DFT results

With HSE06 hybrid DFT, we obtain for Ac₂GaN₃ in Pnma, orthorhombic a calculated least direct gap of 1.61 eV and a calculated band gap with spin-orbit coupling of 1.53 eV.